Computed values

Formula	System	Functional	Remark	Result
the transition state for diffusion of F into the Rh(100) surface	the most weakly bound atom of an adsorbed layer of 10.4 F atoms/nm² (6 per cell), with the others left on the surface, between its most stable site on the surface and that up to 2.15 Å deep	rev-vdW-DF2	rough, as the saddle is mainly a motion of other atoms; the saddle leads to a state with another adatom moved	vibrational frequency of F in the fixed host (lower of two modes across the path) 354 cm⁻¹; vibrational frequency of F in the fixed host (higher of two modes across the path) 389 cm⁻¹
excess fluorine atom in a-Al60Ti40	single cell, lowest-energy site, Ti neighbors at 2.05, 2.05, 2.11 and 2.14 Å	DFT-r2SCAN	a learned potential made the glass	vibrational frequency of F in the fixed host (lowest of three modes) 237 cm⁻¹; vibrational frequency of F in the fixed host (middle of three modes) 340 cm⁻¹; vibrational frequency of F in the fixed host (highest of three modes) 394 cm⁻¹
interstitial F atom in the subsurface layers of the Si/Ti-terminated TiSi(210) slab	axes b < c < a, the most weakly bound atom of an adsorbed layer of 5.1 F atoms/nm² (5 per cell), with the others left on the surface, most stable site 2.15 to 4.3 Å deep	rev-vdW-DF2	-	vibrational frequency of F in the fixed host (lowest of three modes) 240 cm⁻¹; vibrational frequency of F in the fixed host (middle of three modes) 392 cm⁻¹; vibrational frequency of F in the fixed host (highest of three modes) 410 cm⁻¹
F absorbed interstitially just under the (100) surface of Mo	least tightly bound of 8 adsorbed F per cell (10.1 per nm²), incorporated at its most favorable site up to 2.15 Å into the slab, with the others kept on the surface	rev-vdW-DF2	-	vibrational frequency of F in the fixed host (lowest of three modes) 253 cm⁻¹; vibrational frequency of F in the fixed host (middle of three modes) 323 cm⁻¹; vibrational frequency of F in the fixed host (highest of three modes) 465 cm⁻¹
ε-TaN(10-11), N termination, with F in a subsurface interstitial site	8 F* per cell, areal density 9.5 nm⁻², weakest-binding one moved to its minimum-energy site 2.15–4.3 Å under the surface, other F* staying adsorbed	rev-vdW-DF2	-	vibrational frequency of F in the fixed host (lowest of three modes) 513 cm⁻¹; vibrational frequency of F in the fixed host (middle of three modes) 522 cm⁻¹; vibrational frequency of F in the fixed host (highest of three modes) 530 cm⁻¹
F absorbed interstitially just under the Si-terminated ZrSi2(021) surface	c < a < b setting, F coverage 1.6 nm⁻², lowest-energy site at depth ≤ 2.58 Å	rev-vdW-DF2	-	vibrational frequency of F in the fixed host (lowest of three modes) 175 cm⁻¹; vibrational frequency of F in the fixed host (middle of three modes) 256 cm⁻¹; vibrational frequency of F in the fixed host (highest of three modes) 391 cm⁻¹